{"compound": "B4 zinc oxide", "system": "Li_Zn-Cu_Zn associate, charge -1, spin 1/2, about Cs symmetry, nucleus: Zn with 4 O at 1.94 to 1.99 Å, 3.13 Å from the atom with the most spin, mean of 2 alike", "method": "DD-PBE0 on HSE06 geometries", "CQ(⁶⁷Zn) [MHz]": -7.76, "Voronoi spin population of the atom [electrons]": 0.001}
{"compound": "alpha-Al2O3", "space_group": "R-3c", "system": "C on Al's site next to Zn on Al's site, charge +3, spin 3/2, about C3 symmetry, nucleus: Zn with 3 O at 1.88 Å, part of the defect, 5.19 Å from the atom with the most spin", "method": "DD-PBE0 on HSE06 geometries", "remark": "a state with opposed spins is lower; the ground state is unsure", "CQ(⁶⁷Zn) [MHz]": 46.8, "Voronoi spin population of the atom [electrons]": 0.000}